Computed values

When MgPb4SnSe5S (Pm, monoclinic) is calculated with DFT (LDA), the mixing energy relative to MgPb4SnS6 and MgPb4SnSe6 in the P2/m structure is 4.387 meV/atom.